Calculated properties

## Ba4Sr5Ir in I4/mmm, neutral Ir interstitial, 30-atom cell, from the pure elements
hybrid DFT (HSE06) results
remark: doubtful: it includes the strain energy of another functional's geometry
defect formation energy: -0.22 eV

## WNbTa$_2$C$_2$ in P3m1, neutral W self-interstitial, 24 atoms per supercell, pure elements as reference
r2SCAN+rVV10 results
defect formation energy: 8.82 eV

## PtPbAsO6 in P312, neutral Pb interstitial, 27-atom cell, from the pure elements
hybrid DFT (HSE06) results
remark: doubtful: it includes the strain energy of another functional's geometry
defect formation energy: 0.16 eV

## Hg4ZnSe2Te3 in Cm, neutral Te vacancy (site 3 of 3), 30-atom cell, from the pure elements
r2SCAN+D4 results
remark: doubtful: a reported test of magnetic order or of stability may not show what is said of it
defect formation energy: 1.62 eV

## Sc7Ge2Te2 in Imm2, neutral Te vacancy (7-fold site), 33-atom cell, from the pure elements
PET-OMat-S (machine-learned potential) results
defect formation energy: 3.62 eV

## AlInPAs in Pmm2, neutral Al vacancy (next to 4 As), 32 atoms per supercell, pure elements as reference
WC results
remark: doubtful: it includes the strain energy of another functional's geometry
defect formation energy: 4.03 eV

## Cu$_4$ZrMg$_3$ in R$\bar{3}$m, neutral antisite Zr on the Mg sublattice (14-fold site), 32 atoms per supercell, pure elements as reference
SevenNet-0 (machine-learned potential) results
defect formation energy: 0.39 eV

## ordered Mg$_{0.75}$Cd$_{0.25}$Se in P$\bar{4}$3m, neutral Se vacancy, 32 atoms per supercell, pure elements as reference
AM05 results
remark: doubtful: it includes the strain energy of another functional's geometry
defect formation energy: 3.45 eV

## α-Cs2CdI4 in P21/m, neutral I vacancy (5-fold site), 28-atom cell, from the pure elements
hybrid DFT (HSE06) results
remark: doubtful: it includes the strain energy of another functional's geometry
defect formation energy: 2.94 eV

## Al$_2$V$_3$HfC$_2$ in P3m1, neutral vanadium vacancy (site 3 of 3), 32 atoms per supercell, pure elements as reference
DFT (r2SCAN) results
defect formation energy: 3.85 eV

## NiYGe in Pnma, neutral B in an interstitial position, 24 atoms per supercell, pure elements as reference
PET-OMat-S (machine-learned potential) results
defect formation energy: 1.10 eV

## Re$_2$Mo$_2$S$_5$Te$_3$ in Pm, neutral Te vacancy (site 3 of 3), 48 atoms per supercell, pure elements as reference
rVV10 results
defect formation energy: 0.79 eV

## In$_3$PSb$_2$ in P$\bar{3}$m1, neutral antisite Sb on the P sublattice, 24 atoms per supercell, pure elements as reference
r2SCAN+SOC results
remark: doubtful: it includes the strain energy of another functional's geometry
defect formation energy: 0.28 eV

## HfTiMoSi6 in P2, neutral Si-on-Ti antisite, 36-atom cell, from the pure elements
hybrid DFT (HSE06) results
remark: doubtful: it includes the strain energy of another functional's geometry
defect formation energy: 4.77 eV

## VMn3Te8, neutral V-on-Mn antisite in a sheet, 36-atom cell, from the pure elements
DFT (r2SCAN) results
defect formation energy: -0.30 eV

## Ni$_3$Ta in P6$_3$/mmc, neutral Ta vacancy, 24-atom supercell, Ni-rich conditions
hybrid DFT (HSE06) results
remark: doubtful: it includes the strain energy of another functional's geometry
defect formation energy: 1.68 eV

## Cs2KMoF6 in Fm-3m, neutral F vacancy, 30-atom cell, from the pure elements
r2SCAN+rVV10 results
remark: doubtful: it includes the strain energy of another functional's geometry
defect formation energy: 5.89 eV

## In$_3$Sc$_{10}$Sb$_3$ in P$\bar{6}$2m, neutral In vacancy, 32 atoms per supercell, pure elements as reference
PET-OMAD-S (machine-learned potential) results
defect formation energy: 2.47 eV

## SnGe$_4$Si in Pm, neutral antisite Si on the Sn sublattice (next to 4 Ge), 24 atoms per supercell, pure elements as reference
hybrid DFT (HSE06) results
remark: doubtful: it includes the strain energy of another functional's geometry
defect formation energy: -0.07 eV

## Sn$_3$In$_2$S$_7$ in P2$_1$/m, neutral S vacancy (site 2 of 7), 48 atoms per supercell, pure elements as reference
MS1 results
remark: doubtful: it includes the strain energy of another functional's geometry
defect formation energy: 1.46 eV

## InAl5P4Sb2 in P3m1, neutral Al vacancy (site 1 of 5), 48-atom cell, from the pure elements
hybrid DFT (HSE06) results
remark: doubtful: it includes the strain energy of another functional's geometry
defect formation energy: 4.29 eV

## Ni2SeS3, neutral Se vacancy in a sheet, 36-atom cell, from the pure elements
DFT-PBEsol results
defect formation energy: 0.67 eV

## copper metagermanate, neutral Ge vacancy in a sheet, 30 atoms per supercell, pure elements as reference
r2SCAN+rVV10 results
remark: not the ground state; doubtful: it includes the strain energy of another functional's geometry
defect formation energy: 8.52 eV

## Ru$_2$BaBP in I4mm, neutral O in an interstitial position, 25 atoms per supercell, pure elements as reference
MACE-MPA-0 (machine-learned potential) results
defect formation energy: -3.74 eV

## In8PAs6Sb in Pmm2, neutral In vacancy (next to 2 As, 1 P and 1 Sb), 32-atom cell, from the pure elements
PBEsol+D3(BJ) results
remark: doubtful: it includes the strain energy of another functional's geometry
defect formation energy: 2.67 eV

## Pd$_4$Hf$_3$Mg in P4/mmm, neutral antisite Hf on the Pd sublattice, 32 atoms per supercell, pure elements as reference
DFT (r2SCAN) results
defect formation energy: 2.35 eV

## YBa$_3$Sb$_3$ in C2/c, neutral Y vacancy, 28 atoms per supercell, pure elements as reference
hybrid DFT (HSE06) results
remark: doubtful: it includes the strain energy of another functional's geometry
defect formation energy: 4.97 eV

## ScCu6O8 in Fm-3m, neutral Cu vacancy, 30-atom cell, from the pure elements
MACE-MPA-0 (machine-learned potential) results
defect formation energy: 1.75 eV

## ZnAu$_4$Sr$_2$Si$_3$ in P$\bar{4}$m2, neutral Sr vacancy, 30 atoms per supercell, pure elements as reference
r2SCAN+D3(BJ) results
defect formation energy: 3.86 eV

## Pt$_3$SSe$_3$Te$_2$ in Cm, neutral antisite Te on the Se sublattice (site 1 of 3), 27 atoms per supercell, pure elements as reference
PET-MAD-S 1.6 (machine-learned potential) results
remark: doubtful: it includes the strain energy of another functional's geometry
defect formation energy: 0.35 eV

## Zr$_3$Hf$_3$C$_2$N$_4$ in P3m1, neutral Zr vacancy (site 1 of 3), 36 atoms per supercell, pure elements as reference
DFT (r2SCAN) results
defect formation energy: 5.16 eV

## Ti$_6$HfSiC$_4$ in P$\bar{6}$m2, neutral Ti vacancy (site 3 of 3), 48 atoms per supercell, pure elements as reference
r2SCAN+SOC results
remark: doubtful: it includes the strain energy of another functional's geometry
defect formation energy: 7.55 eV